Computed values

- I2Pb (Fd-3m): r²SCAN+rVV10 total magnetic moment per atom 0.00 μB per atom
- AuCTi2 (P4/nmm): r2SCAN total magnetic moment per atom 0.00 μB per atom